compound  system  functional  remark  result
reaction Co(CO)* → Co* + CO* on Si-terminated CoSi2(111) precovered with 2.7 Co per nm²  1.12 nm² cell  rev-vdW-DF2  this method missed its lab check on clean surfaces' barriers; only an estimate, as no saddle converged  transition-state destabilisation relative to the clean surface, both energies referenced to the gas (positive = less stable) -0.29 eV
HCOOH* → HCO* + OH* on ruthenium(0001) with a preadsorbed cymene layer of 0.6 molecules per nm²  1.59 nm² cell, cymene: p-cymene  RPBE//rev-vdW-DF2  not checked against measurements; an adsorbed state may be short-lived  reaction energy E_rxn, non-interacting separate adsorbates -0.17 eV
WC-type NTa  Ta-vacancy-assisted migration of Ta-site W, path: the lowest for long-range travel along one line  RPBE  a rival form or path lies close; not checked against measurements  lowest principal value of the migration dipole tensor, P_saddle − ⟨P_ground⟩ with the ground state averaged over its orientations (positive when it dilates the lattice) -1.4 eV; ΔP_2 (ΔP_1 ≤ ΔP_2 ≤ ΔP_3), principal values of the saddle-point elastic dipole minus the orientation-averaged ground-state dipole, positive = expansive 9.1 eV; largest eigenvalue of ΔP_ij = P_ij(saddle) − ⟨P_ij(ground state)⟩ averaged over orientations (positive for lattice expansion) 14.4 eV
reaction Rh(EtCp)(chd)* → Rh(chd)* + (EtCp)* on Rh(111) precovered with 7.6 CO per nm²  1.57 nm² cell, chd: 1,3-cyclohexadiene  harmonic transition-state theory on rev-vdW-DF2  this method missed its lab check on clean surfaces' barriers; a lower path may have been missed; any barrier to entering the layer is left out; DFT didn't follow the whole path; may be too fast, as any rise to the separated fragments isn't counted  base-10 logarithm of the reaction probability per incident gas molecule at 300 °C, if not blocked by the layer 0.0
gas-phase dissociative ionization e⁻ + Mn(OH)(acac) → Mn(acac) + OH⁺ + 2 e⁻  acac: acetylacetonato  r2SCAN-D4//ωB97X-D3(BJ)  not checked against measurements  thermochemical threshold E_th(0 K) 17.23 eV
one N atom on free-standing graphene with a divacancy rebuilt as three pentagons and three heptagons  -  rev-vdW-DF2 on r2SCAN+rVV10 geometries  r2SCAN+rVV10 missed the one such barrier measured; bonds of the sheet break open; only between two bound sites, not for getting free; leaving the opening costs more; partly strain, at r2SCAN+rVV10's lattice constant  barrier to cross the sheet from the site where it first adsorbs 0.26 eV
wurtzite GaN  B-Fe pair (B_{Ga}–Fe_{Ga}), net spin 5 μB at charge 0 and 4 μB at charge -1  HISS  such values missed their lab check  emission linewidth at 0 K for electron capture by the 0 charge state 0.49 eV; photoluminescence linewidth at 0 K for recombination of a valence-band hole with the defect in charge state -1 0.49 eV
aqueous-phase oxidation of GaCl2(H2O)-PH2 (a model cluster for GaP) with H2O2 at the Ga-P bond  3 further explicit waters, etchant at 1 mol/L, multistep oxidation  ωB97M-V/C-PCM//B3LYP-D4  this method missed its lab check; probably too high, as this functional overestimates saddles with a long O-O bond; includes the metal's uptake of water; the metal may hold too few waters  G_rel(TS3) referenced to separated reactants, P-O bond making, Ga-P and O-O bond breaking plus H transfer, 25 °C 88.9 kJ mol⁻¹